1. MgZnGeSeBrCl<sub>3</sub> (space group Pm), substitutional sulfur impurity at the chlorine site (SCl): r²SCAN+rVV10, against HSE06's band edges (remark: relaxed again to a c axis 7% shorter than its try's) distance of the deepest charge transition level from the closer band edge 1.07 eV, dopant acceptor ionization energy E<sub>A</sub> − E<sub>V</sub> 1.07 eV
2. Si<sub>2</sub>(CN<sub>2</sub>)N<sub>2</sub> (space group Aea2), interstitial fluorine (F<sub>i</sub>): r²SCAN, against HSE06's band edges distance of the deepest charge transition level from the closer band edge 1.60 eV, acceptor energy level E<sub>A</sub> measured from the top of the valence band 1.60 eV
3. LiAl<sub>7</sub>As<sub>6</sub>S<sub>2</sub> (space group P-4m2), substitutional germanium impurity at the arsenic site (GeAs): r²SCAN+rVV10, against HSE06's band edges distance of the deepest charge transition level from the closer band edge 0.64 eV, dopant acceptor ionization energy E<sub>A</sub> − E<sub>V</sub> 0.64 eV
4. SrTa<sub>6</sub>O<sub>16</sub> (space group Amm2), oxygen monovacancy (VO): r²SCAN, against HSE06's band edges distance of the deepest charge transition level from the closer band edge 0.67 eV
5. BC<sub>18</sub>O<sub>2</sub>F<sub>15</sub> (space group P-1), substitutional nitrogen impurity at the oxygen site (NO): r²SCAN+rVV10, against HSE06's band edges distance of the deepest charge transition level from the closer band edge 2.31 eV, donor level below the CBM 4.79 eV, acceptor energy level E<sub>A</sub> measured from the top of the valence band 2.50 eV, classical energy barrier to non-radiative capture at the defect 2.67 eV, acceptor-related photoluminescence band maximum ħω_max 2.09 eV
6. La<sub>6</sub>Zn<sub>2</sub>O<sub>6</sub>Te<sub>2</sub>Se<sub>3</sub> (space group Imm2), substitutional arsenic impurity at the selenium site (AsSe): r²SCAN, against HSE06's band edges distance of the deepest charge transition level from the closer band edge 0.75 eV, dopant acceptor ionization energy E<sub>A</sub> − E<sub>V</sub> 0.75 eV
7. AgCuGaBS4 (space group P2221), P on S's site: r²SCAN+rVV10, against HSE06's band edges distance of the deepest charge transition level from the closer band edge 0.49 eV, acceptor energy level E<sub>A</sub> measured from the top of the valence band 0.49 eV, classical energy barrier to non-radiative capture at the defect 9.07 eV
8. GeSi3C4 (space group I-42m), B on C's site: r²SCAN+rVV10, against HSE06's band edges distance of the deepest charge transition level from the closer band edge 0.71 eV, dopant acceptor ionization energy E<sub>A</sub> − E<sub>V</sub> 0.71 eV
9. Al<sub>2</sub>WO<sub>6</sub> (space group P4<sub>2</sub>/mnm), interstitial copper (Cu<sub>i</sub>): r²SCAN, against HSE06's band edges distance of the deepest charge transition level from the closer band edge 0.89 eV
10. MgInGaTe4 (space group I-4), Sb on Te's site: r²SCAN+rVV10, against HSE06's band edges distance of the deepest charge transition level from the closer band edge 0.81 eV, donor level below the CBM 2.09 eV, Sb acceptor level above the valence band maximum 0.81 eV
11. CdZn<sub>2</sub>BeTe<sub>4</sub> (space group I-4), interstitial hydrogen (H<sub>i</sub>): r²SCAN+rVV10, against HSE06's band edges distance of the deepest charge transition level from the closer band edge 0.83 eV, donor level below the CBM 1.65 eV, acceptor energy level E<sub>A</sub> measured from the top of the valence band 0.83 eV, H⁺ interstitial formation energy at the valence band edge 1.29 eV
12. Zn<sub>2</sub>Be<sub>8</sub>PoTe<sub>9</sub> (space group Cm), interstitial hydrogen (H<sub>i</sub>): r²SCAN+rVV10, against HSE06's band edges distance of the deepest charge transition level from the closer band edge 0.45 eV, donor level below the CBM 1.81 eV, acceptor energy level E<sub>A</sub> measured from the top of the valence band 0.45 eV, H⁺ interstitial formation energy at the valence band edge 1.57 eV